{"compound": "monoclinic Hf1 Mo1 Sb4", "space_group": "#8", "system": "(010) face", "method": "r2SCAN+rVV10", "γ_surf [J/m^2]": 1.46}
{"compound": "tetragonal Ba1 Cu1 Fe1 O5 Y1", "space_group": "#99", "system": "(103) face", "method": "DFT (r2SCAN)", "remark": "may be polar", "γ_surf [J/m^2]": 1.06}
{"compound": "orthorhombic Ag3 Ca3 Ga8", "space_group": "#71", "system": "(012) face", "method": "DFT (r2SCAN)", "γ_surf [J/m^2]": 0.98}
{"compound": "trigonal Ir3 Li1 Ti2", "space_group": "#164", "system": "(10-11) face", "method": "DFT (r2SCAN)", "γ_surf [J/m^2]": 2.82}
{"compound": "orthorhombic Al2 Mo1", "space_group": "#70", "system": "(311) face", "method": "DFT (r2SCAN)", "γ_surf [J/m^2]": 1.92}
{"compound": "orthorhombic Ca1 Ir1 Sn2", "space_group": "#63", "system": "(010) face", "method": "DFT (r2SCAN)", "γ_surf [J/m^2]": 0.74}
{"compound": "orthorhombic Bi2 Pt3 Sn1", "space_group": "#63", "system": "(010) face", "method": "r2SCAN+rVV10", "γ_surf [J/m^2]": 0.97}
{"compound": "tetragonal Pd8 Te1", "space_group": "#139", "system": "(301) face", "method": "DFT (r2SCAN)", "γ_surf [J/m^2]": 1.25}
{"compound": "triclinic antimony thiophosphate", "space_group": "#2", "system": "(011) face", "method": "r2SCAN+rVV10", "γ_surf [J/m^2]": 0.12}
{"compound": "orthorhombic O3 Sn1 Zr1", "space_group": "#38", "system": "(031) face", "method": "r2SCAN+rVV10", "γ_surf [J/m^2]": 1.09}
{"compound": "tetragonal Al1 K1 Te2", "space_group": "#140", "system": "(100) face", "method": "r2SCAN+rVV10", "γ_surf [J/m^2]": 0.31}
{"compound": "Zn3TeSe2", "space_group": "P3m1", "system": "(11-20) surface", "method": "r2SCAN+rVV10", "γ_surf [J/m^2]": 0.46}
{"compound": "Ba2BiIrO6", "space_group": "R-3", "system": "(0001) surface", "method": "DFT (r2SCAN)", "γ_surf [J/m^2]": 0.60}
{"compound": "Cu2CdGeTe2Se2", "space_group": "C2", "system": "(11-1) surface", "method": "r2SCAN+rVV10", "remark": "may be polar", "γ_surf [J/m^2]": 0.56}
{"compound": "Mg3Pd3Zn2", "space_group": "Immm", "system": "(112) surface", "method": "DFT (r2SCAN)", "γ_surf [J/m^2]": 1.27}
{"compound": "monoclinic Ni1 Rh1 Sb6", "space_group": "#12", "system": "(010) face, no spin", "method": "DFT-PBEsol", "γ_surf [J/m^2]": 0.74}
{"compound": "tetragonal Ga2 Si1 Te1", "space_group": "#115", "system": "(101) face", "method": "r2SCAN+rVV10", "remark": "may be polar", "γ_surf [J/m^2]": 0.91}
{"compound": "monoclinic O4 Pb1 Ti1", "space_group": "#13", "system": "(110) face", "method": "DFT (r2SCAN)", "γ_surf [J/m^2]": 0.99}
{"compound": "hexagonal Ba3 O9 Ti2 Zr1", "space_group": "#194", "system": "(11-26) face", "method": "DFT (r2SCAN)", "γ_surf [J/m^2]": 1.25}
{"compound": "hexagonal P1 Sr1", "space_group": "#189", "system": "(11-20) face", "method": "DFT (r2SCAN)", "γ_surf [J/m^2]": 0.74}
{"compound": "Nb2W3Mo2", "space_group": "R-3m", "system": "(20-25) surface", "method": "DFT (r2SCAN)", "γ_surf [J/m^2]": 3.37}
{"compound": "tetragonal Ge2 Th3", "space_group": "#127", "system": "(310) face", "method": "DFT (r2SCAN)", "γ_surf [J/m^2]": 1.34}
{"compound": "Ba2CuO2Cl", "space_group": "R-3m", "system": "(10-17) surface", "method": "DFT (r2SCAN)", "γ_surf [J/m^2]": 0.47}
{"compound": "NaB6", "space_group": "Pm-3m", "system": "(111) surface", "method": "DFT-PBEsol", "γ_surf [J/m^2]": 1.63}
{"compound": "hexagonal Hg3 Rh2 Sc3", "space_group": "#189", "system": "(30-31) face", "method": "DFT (r2SCAN)", "γ_surf [J/m^2]": 1.28}
{"compound": "orthorhombic C1 Ga1 Hf3", "space_group": "#63", "system": "(010) face", "method": "DFT (r2SCAN)", "γ_surf [J/m^2]": 2.16}
{"compound": "Ge4Se3S", "space_group": "P-1", "system": "(1-12) surface", "method": "r2SCAN+rVV10", "γ_surf [J/m^2]": 0.33}
{"compound": "tetragonal B2 Ti3", "space_group": "#127", "system": "(310) face", "method": "DFT (r2SCAN)", "γ_surf [J/m^2]": 2.75}
{"compound": "Pd2AgBi", "space_group": "Fm-3m", "system": "(211) surface", "method": "DFT (r2SCAN)", "γ_surf [J/m^2]": 0.96}
{"compound": "orthorhombic Ca5 Ge8 Ni17", "space_group": "#38", "system": "(001) face, no spin", "method": "DFT (r2SCAN)", "γ_surf [J/m^2]": 1.28}
{"compound": "tetragonal Bi1 Pd2", "space_group": "#139", "system": "(211) face", "method": "DFT (r2SCAN)", "remark": "perhaps lowered by a distortion", "γ_surf [J/m^2]": 0.84}
{"compound": "tetragonal In3 Pd12 Ta1", "space_group": "#139", "system": "(101) face", "method": "DFT (r2SCAN)", "γ_surf [J/m^2]": 1.48}